Calculated properties

Calculations on the lanthanum aluminum sulfide LaAlS3 (R-3c, rhombohedral) with HSE06 (remark: doubtful: the cell is unstable against strain in DFT) yield a single-crystal elastic constant C11 of 105.5 GPa, a single-crystal elastic constant C12 of 120.8 GPa, a single-crystal elastic constant C13 of 54.51 GPa, a single-crystal elastic constant C33 of 130.6 GPa and a single-crystal elastic constant C44 of -36.72 GPa.

Calculations on the sodium copper selenide NaCu4Se4 (P-3m1, trigonal) with PET-OMat-S (machine-learned potential) yield a single-crystal elastic constant C11 of 82.14 GPa, a single-crystal elastic constant C12 of 48.47 GPa, a single-crystal elastic constant C13 of 12.42 GPa, a single-crystal elastic constant C33 of 76.71 GPa, a single-crystal elastic constant C44 of -28.51 GPa and a highest phonon frequency at q = 0 for the cell used in the calculation of 227.0 cm⁻¹.

With PBEsol, we obtain for NaAlPo2 (I4/mcm) a single-crystal elastic constant C11 of 26.11 GPa, a single-crystal elastic constant C12 of 26.45 GPa, a single-crystal elastic constant C13 of 12.26 GPa, a single-crystal elastic constant C33 of 68.11 GPa and a single-crystal elastic constant C44 of 12.12 GPa.

With PET-OMAD-S (machine-learned potential), we obtain for the Pd-Au-In compound PdAu12In6 (R-3, rhombohedral) a single-crystal elastic constant C11 of 102.3 GPa, a single-crystal elastic constant C12 of 79.32 GPa, a single-crystal elastic constant C13 of 92.27 GPa, a single-crystal elastic constant C33 of 139.1 GPa and a single-crystal elastic constant C44 of -4.98 GPa.

With MACE-MPA-0 (machine-learned potential), we obtain for the platinum nickel germanide PtNi3Ge2 (P4mm, tetragonal) a single-crystal elastic constant C11 of 182.4 GPa, a single-crystal elastic constant C12 of 149.2 GPa, a single-crystal elastic constant C13 of 125.9 GPa, a single-crystal elastic constant C33 of 247.1 GPa and a single-crystal elastic constant C44 of -73.27 GPa.

Calculations on the cesium gallium fluoride Cs3GaF6 (R-3, rhombohedral) with PET-MAD-S 1.6 (machine-learned potential) yield a single-crystal elastic constant C11 of 45.56 GPa, a single-crystal elastic constant C12 of 34.32 GPa, a single-crystal elastic constant C13 of 29.71 GPa, a single-crystal elastic constant C33 of 47.82 GPa and a single-crystal elastic constant C44 of 10.23 GPa.

Calculations on the La-Ag-Cd-In compound LaAg2CdIn (P4/mmm, tetragonal) with MACE-MPA-0 (machine-learned potential) (remark: doubtful: it relaxed to a cell whose proportions differ from the given one's by over 8%) yield a single-crystal elastic constant C11 of 50.49 GPa, a single-crystal elastic constant C12 of 58.16 GPa, a single-crystal elastic constant C13 of 56.60 GPa, a single-crystal elastic constant C33 of 62.73 GPa, a single-crystal elastic constant C44 of -4.28 GPa and a highest phonon frequency at q = 0 for the cell used in the calculation of 157.7 cm⁻¹.

Calculations on the zirconium molybdenum germanide Zr2MoGe2 (P4/mbm, tetragonal) with MACE-MPA-0 (machine-learned potential) yield a single-crystal elastic constant C11 of -106.3 GPa, a single-crystal elastic constant C12 of 446.6 GPa, a single-crystal elastic constant C13 of 81.70 GPa, a single-crystal elastic constant C33 of 217.0 GPa and a single-crystal elastic constant C44 of 104.5 GPa.

Calculations on the calcium bismuth arsenide Ca2BiAs (P4/mmm, tetragonal) with PET-OMat-S (machine-learned potential) yield a single-crystal elastic constant C11 of 45.03 GPa, a single-crystal elastic constant C12 of 71.66 GPa, a single-crystal elastic constant C13 of 14.28 GPa, a single-crystal elastic constant C33 of 85.04 GPa and a single-crystal elastic constant C44 of 6.73 GPa.

With PBEsol, we obtain for PuSF (P4/nmm, tetragonal) a single-crystal elastic constant C11 of 67.85 GPa, a single-crystal elastic constant C12 of 121.1 GPa, a single-crystal elastic constant C13 of 44.40 GPa, a single-crystal elastic constant C33 of 129.3 GPa and a single-crystal elastic constant C44 of 11.25 GPa.

With MACE-MPA-0 (machine-learned potential), we obtain for the Nb-Zr-Cr compound Nb2ZrCr (Cmmm, orthorhombic) a single-crystal elastic constant C11 of 257.8 GPa, a single-crystal elastic constant C12 of 108.8 GPa, a single-crystal elastic constant C13 of 137.2 GPa, a single-crystal elastic constant C33 of 218.6 GPa and a single-crystal elastic constant C44 of -6.58 GPa.

With SevenNet-l3i5 (machine-learned potential), we obtain for MnCo5Zn2 (I4/mmm) a single-crystal elastic constant C11 of 202.4 GPa, a single-crystal elastic constant C12 of -18.31 GPa, a single-crystal elastic constant C13 of 92.30 GPa, a single-crystal elastic constant C33 of 136.8 GPa and a single-crystal elastic constant C44 of 116.2 GPa.